Calculations on niobium dioxide (Fddd, #70) with LDA yield a lattice constant a of 5.629 Å, a lattice constant b of 5.630 Å, a lattice constant c of 8.636 Å, a density of 6.063 g/cm³, a mean distance to the nearest neighbour of 1.991 Å and a mean distance from Nb to its 6 nearest neighbours of 2.035 Å. In experiments on NbO2 (tetragonal, I41/a), the density is 5.9 g/cm³ (theoretical density).
With PBEsol, we obtain for lead on the aluminum site (site 4 of 4) in ordered Ga0.2Al0.8As (Cm, #8) (1 out of 20) a lattice constant a of 13.37 Å, a lattice constant b of 4.035 Å, a lattice constant c of 9.877 Å, a mean distance from the doped site to its 4 nearest neighbours of 2.742 Å and a change in volume per atom of 1.714 %.
Calculations on wurtzite cadmium telluride with PBEsol yield a lattice constant a of 4.583 Å, a lattice constant c of 7.516 Å, a density of 5.831 g/cm³, a mean distance to the nearest neighbour of 2.809 Å and a shortest distance between two atoms of 2.809 Å. When it is measured, a = 4.57, c = 7.47 Å (hexagonal) and the density is 5.9 g/cm³ (wurtzite, 300 K).
Calculations on thallium bismuth sulfide (R-3m, #166) with PBE yield a lattice constant a of 4.156 Å, a lattice constant c of 22.33 Å, a density of 7.120 g/cm³, a mean distance to the nearest neighbour of 2.956 Å and a shortest distance between two atoms of 2.866 Å. In the lab, it shows a = 4.15 Å (rhombohedral).
Calculations on ZnCu7 (P2/m, #10) with PBEsol yield a lattice constant a of 4.391 Å, a lattice constant b of 2.544 Å and a lattice constant c of 8.407 Å.
With PBEsol, we obtain for boron on the silicon site (site 3 of 7) in ordered Ge0.125Si0.875 (P1, #1) (1 out of 28) a lattice constant a of 3.833 Å, a lattice constant b of 6.617 Å, a lattice constant c of 6.630 Å, a mean distance from the doped site to its 4 nearest neighbours of 2.054 Å and a change in volume per atom of -2.970 %.
Calculations on theta-Ga2Cu with r2SCAN yield a lattice constant a of 2.823 Å and a lattice constant c of 5.724 Å. Experiment gives it a = 2.83, c = 5.84 Å (tetragonal, cell with 3 atoms).
Calculations on fluorine on the oxygen site (next to 1 Ge, 1 Si and 1 Sn) in ordered Sn0.5Si0.25Ge0.25O2 (Immm, #71) (1 out of 16) with r2SCAN yield a lattice constant a of 6.112 Å, a lattice constant b of 6.369 Å, a lattice constant c of 6.568 Å and a change in volume per atom of 3.540 %.
With PBEsol, we obtain for a 2D sheet of ordered W0.5Mo0.5O2 a lattice constant a of 2.803 Å, a lattice constant b of 4.855 Å and a height between the outermost atoms of 2.445 Å.
Calculations on Pt substituting for Ni in Cs2NiO2 (I4/mmm) (1 in 5) with PBEsol yield a lattice constant a of 4.363 Å, a lattice constant c of 13.47 Å, a mean distance from the doped site to its 2 nearest neighbours of 1.841 Å and a change in volume per atom of 1.084 %.
With PBEsol, we obtain for Zn2CdSe3 (P63mc, #186) a lattice constant a of 4.070 Å and a lattice constant c of 20.24 Å.
Calculations on cubic cadmium sulfide (F-43m, #216) with PBE yield a lattice constant a of 5.937 Å, a density of 4.585 g/cm³, a mean distance to the nearest neighbour of 2.571 Å and a mean distance from S to its 4 nearest neighbours of 2.571 Å. In the lab, it shows a = 5.811 Å (zincblende, 300 K) and a density of 4.82 g/cm³ (cubic).